Computed values

## tetragonal AgPdZr (#107), (110)-oriented surface, d_slab = 12.3 Å
rev-vdW-DF2 results
electronic DOS in a window of about ±0.2 eV centered on the Fermi energy: 0.635 states/eV per atom

## Ag4Cu (C2/c), (001) surface, 9.2 Å film
DFT (r2SCAN) results
electronic DOS in a window of about ±0.2 eV centered on the Fermi energy: 0.303 states/eV per atom

## monoclinic SnAu2In2 (#11), (010)-oriented surface, d_slab = 7.1 Å
DFT (LDA) results
electronic DOS in a window of about ±0.2 eV centered on the Fermi energy: 0.520 states/eV per atom

## hexagonal AuPd2Sc3Mg3 (#189)
DFT (r2SCAN) results
electronic DOS in a window of about ±0.2 eV centered on the Fermi energy: 0.826 states/eV per atom

## B2 TlLa, (110)-oriented surface, d_slab = 11.1 Å
hybrid DFT (HSE06) results
electronic DOS in a window of about ±0.2 eV centered on the Fermi energy: 0.624 states/eV per atom

## NbCr2Se6 (C2/m), sheet, 2 layers
r2SCAN+rVV10 results
electronic DOS in a window of about ±0.2 eV centered on the Fermi energy: 0.356 states/eV per atom
spin polarization ratio near the Fermi energy: 49.84 %
largest atomic spin magnetic moment: 2.840 μ_B

## tetragonal CuMoTi6 (#139)
DFT (LDA) results
electronic DOS in a window of about ±0.2 eV centered on the Fermi energy: 1.238 states/eV per atom

## hexagonal PtRu (#187), (11-20)-oriented surface, d_slab = 6.9 Å
DFT (LDA) results
electronic DOS in a window of about ±0.2 eV centered on the Fermi energy: 1.550 states/eV per atom